r2SCAN+rVV10 + harmonic transition-state theory on rescaled rev-vdW-DF2 geometries and vibrations predicts that inward diffusion of O at the Pt(111) surface (the most weakly bound atom of an adsorbed layer of 10.6 O atoms/nm² (5 per cell), with the others left on the surface, from its most stable site on the surface to that up to 2.15 Å deep) (remark: not checked against measurements; the layer reconstructs the surface, and other reconstructions may be lower) has a rate constant at 200 °C expressed as log₁₀(k/s⁻¹) of -6.7, a rate constant at 300 °C expressed as log₁₀(k/s⁻¹) of -3.3 and a rate constant at 400 °C expressed as log₁₀(k/s⁻¹) of -0.8. optB86b-vdW on r2SCAN geometries predicts that Mo migration by the vacancy mechanism in IrO2 (space group P42/mnm) (on Ir's site, paired with a vacancy of Ir) (remark: not checked against measurements; a lower path may be missing; activation energies built on it missed their lab check) has a migration barrier in all three dimensions of 5.23 eV and an E_saddle,max (solute hops) − E_min (solute–vacancy pair) of 4.77 eV. RPBE predicts that an N dangling bond (backed by three Ga) near the interface of Si3N4 on the polar faces of Al0.25Ga0.75N (0.9 Å into the Al0.25Ga0.75N from interface 2, the N face, (000-1), of Al0.25Ga0.75N against Si3N4, total charge 0, reaction: N-H → bare N + H on a nearby anion) (remark: one path at one site in one model; not checked against measurements) has an E_a (forward) of 0.32 eV, a reverse barrier of 0.22 eV and a reaction energy, ΔE of 0.10 eV. r2SCAN ΔSCF on HSE06+D3(BJ) geometries predicts that an Al atom (bonded to 3 O at 1.68 to 1.81 Å and 1 S at 2.41 Å; bonded to the added S; 2.0 Å into the amorphous Al2O3 from the interface) at S on O's site (charge +2; 0.6 Å into the amorphous Al2O3 from the interface) in a stack of single-layer MoS2 with an amorphous Al2O3 overlayer (remark: atoms' shifts narrowly missed their lab check; one small model of the interface; includes a wider rearrangement of the stack; atoms move off their sites; the frozen core made Al's shifts 12% off in test molecules) has an Al 2p chemical shift from the average binding energy in the bulk-like region of the amorphous Al2O3 in the absence of the defect of 0.29 eV. r2SCAN predicts that near-interface V_N, Si3N4 on the polar faces of GaN (5.1 Å into the amorphous Si3N4 from interface 1, the Ga face, (0001), of GaN against Si3N4) (remark: one site in one model; a metastable level in HSE06; the glass itself may hold the carrier; includes a wider rearrangement of the stack; the carrier is trapped on other atoms nearby; its rebonding leaves an atom further out short of a bond; the same calculation in HSE06 missed its lab check) has a +3/+2 CTL relative to the GaN VBM of 0.65 eV. r2SCAN+rVV10 with HSE06 band edges gives Mn_Cd in hexagonal CdSe (in the growth that favours it most, with chemical potentials relative to the elements of -0.54 eV for Mn and 0 eV for Cd) (remark: not checked against measurements) a charge-state 0 formation energy (E_F at the VB maximum) of 0.11 eV and an E_form (E_F at midgap) of 0.11 eV. HSE06 gives the H_i–O_i pair in zinc-blende Si0.5Ge0.5 (an ordered alloy, net spin 0 μB at charge +1 and 1 μB at charge 0, in a metastable form at charge 0) (remark: one charge is never the lowest (negative U); one charge would lose its carrier to a band; depends on the cell's size) a generalised configuration coordinate offset ΔQ between the +1 and 0 charge states of 0.81 amu^½ Å and a maximum atomic displacement between charge states +1 and 0 of 0.06 Å. r2SCAN ΔSCF on r2SCAN+rVV10 geometries gives a C atom (in C6H20Hf2N3O3; bonded to 3 H and N; one of 6 alike) of the adsorbed product of the step Hf-O-H* + Hf(NMe2)4 → Hf-O-Hf(NMe2)3* + HNMe2 (earlier: HfCl4 binds at O-H and loses Cl as HCl, then H2O replaces the grafted group's Cl with OH, releasing HCl (three times)) on silanol-terminated SiO2 (α-cristobalite, (101) face) with 4.9 single ≡Si–OH sites per nm² (coverage 0.61 per nm²) (remark: not checked against measurements; the product may have lower forms) a C 1s CLS referenced to C bonded to 3 H and N in free Hf(NMe2)4, average of 8 like atoms of -0.18 eV, an initial-state component of the C 1s core-level shift (CLS) with respect to C bonded to 3 H and N in the free Hf(NMe2)4 molecule, averaged over the 8 such atoms of 0.45 eV and a relaxation part of the C 1s core-level binding-energy shift relative to C with 3 H and N neighbors in isolated gas-phase tetrakis(dimethylamino)hafnium, averaged over 8 such atoms of -0.63 eV. r2SCAN predicts that cleavage through a sheet of Te on Rh sites in the (111) plane of cubic Rh (space group Fm-3m, No. 225) (4.0 Te per nm² or 1 per 4 primitive cells of the plane, neutral cell, cut between atomic planes 2.19 Å apart, with Te on the relaxed surface after cleaving) has a work function Φ (of the face with Te) of 4.73 eV. PBE0-D3(BJ)//ωB97X-D3(BJ) gives the gas-phase dissociative electron attachment e⁻ + Zr(vinyl)(NMe2)3 → Zr(NMe2)3⁻ + C2H3 (remark: not checked against measurements) an E_th (thermochemical, 0 K) of 3.38 eV. LAK on r2SCAN geometries predicts that an In atom (bonded to 5 O; 3.84 Å from the defect) at an O vacancy (charge 0; the missing O was bonded to 3 Ga; nearest metals Ga at 1.4 Å, Ga at 1.7 Å, Ga at 2.4 Å, Ga at 3.5 Å and In at 3.6 Å) in amorphous mixed oxide of indium, gallium and zinc in the atomic proportions 1:4:1 (remark: such values missed their lab check, which had only other elements; a learned potential made the glass) has a ¹¹⁵In quadrupolar coupling constant C_Q of -277 MHz. rev-vdW-DF2//r2SCAN+rVV10 predicts that the reaction InMe3 → InMe2* + Me* (dissociative adsorption) on uncovered InAs(110) surface (1.57 nm² cell) (remark: not checked against measurements) has an adsorption energy before reaction, E(adsorbed) − E(separated) of -0.96 eV and an energy of reaction, from isolated reactants to product of -1.21 eV.